Crystal	Space group	System	Method	Remark	Result	experimental value
RuNi₃Si₈ (ruthenium nickel silicide)	Cmmm	-1% (001) biaxial strain	PBEsol	-	V/N 13 Å^3/atom	-
Ca₄Ni₃C₅ (calcium nickel carbide)	C2/m	-	PBE	-	heat of formation -0.2 eV atom⁻¹	-
spinel Ge₃N₄	-	pressure: 6 GPa	PBE0@PBE	-	computed smallest valence-to-conduction band gap at the same k-point 4.218 eV	-
B2 CsCl	-	pressure: 2 GPa	LDA	-	computed smallest valence-to-conduction band gap at the same k-point 4.853 eV	CsCl (Pm-3m) at ambient pressure: band gap = 8.2 eV
Sc₂Fe₁₇C₃ (scandium iron carbide)	R3̄m	-	revTPSS	-	D(E) averaged from about 0.4 eV below to about 0.4 eV above EF 0.858 states/eV per atom; spin polarization near the Fermi level -8.87 %; maximum local spin moment 2.473 μB	-
half-Heusler TiNiSi	-	-	r2SCAN	-	heat of formation -0.8 eV atom⁻¹	-
hcp Ag	P63/mmc	-	GFN1-xTB (tight binding)	without LO-TO splitting	highest optical phonon frequency at Γ 163 cm^-1	-
MoNbRu₂ intermetallic	I4/mmm	[001]–[110] shear strain: +1.8%	PBE	-	average nearest-neighbor distance 2.741 Å; shortest Mo–neighbor distance in the first coordination shell 2.741 Å; maximum distance from Mo to its first-shell neighbors 2.860 Å	-
In₂CS	P3m1	-	PET-OMAD-S (machine-learned potential)	-	heat of formation 0.3 eV atom⁻¹	-
WTiAl₁₀ intermetallic	P312	-2% uniaxial strain parallel to [0001]	PET-OMAD-S (machine-learned potential)	-	V/N 15 Å^3/atom	-
BaLaBi intermetallic	I4/mmm	-	PBE+D4	-	V/N 39 Å^3/atom	-
Mo₂Co₂NiSi₄ (molybdenum cobalt nickel silicide)	P3m1	-3% (0001) biaxial strain	LAK	-	D(E) averaged from about 0.2 eV below to about 0.2 eV above EF 0.368 states/eV per atom	-
Mo₃ReS₈ (molybdenum rhenium sulfide)	Pmm2	uniaxially strained by +3% along [100], zero transverse strain	PBE+D3(BJ)	-	energy difference ΔE with respect to the unstrained lattice 7.740 meV per atom; uniaxial stress (tension positive) 4.556 GPa	-
Pt4GeSi3	Pm	-	PBE	-	heat of formation -0.6 eV atom⁻¹	-
MnFe₂Ni₉ intermetallic	P3̄m1	under biaxial strain of +4.5% in the (0001) plane, other dimensions fixed	PBE	-	total magnetic moment per atom 1.3 μ_B/atom	-
HfTiI8	P2	-	PBE+D3(BJ)	-	heat of formation -1.1 eV atom⁻¹	-
CoAuGe₂ (cobalt gold germanide)	Pmn2₁	-4.5% uniaxial strain parallel to [100]	PET-OMat-S (machine-learned potential)	-	energy difference ΔE with respect to the unstrained lattice 4.149 meV per atom; uniaxial stress (tension positive) -1.775 GPa	-
BaCaZr₂O₆ (barium calcium zirconium oxide)	P4/mmm	same cell size and shape as BaSrZr₂O₆	r²SCAN0	-	computed Eg 5.9 eV	-
H₁₂CuPbN₂O₆	P1̄	-	r2SCAN	-	electron band mass 0.67 m_0	-
In3Ga4P7	R3m	-	PBE	-	computed smallest valence-to-conduction band gap at the same k-point 0.805 eV	-
HfZr2GeO8	P-4m2	-	r2SCAN	doubtful: it includes the strain energy of another functional's geometry	heat of formation -3.2 eV atom⁻¹	-
monoclinic BaBiO3	C2/m	-	PBEsol+D3	doubtful	D(E) averaged from about 0.2 eV below to about 0.2 eV above EF 0.042 states/eV per atom	-
CuGaO₂ (copper gallium oxide)	P3m1	-	MACE-MPA-0 (machine-learned potential)	-	heat of formation -1.2 eV atom⁻¹	-
NbSSe	-	nanosheet, in-plane strain: +2%, biaxial	PBEsol	doubtful	work function Φ 5.9 eV	-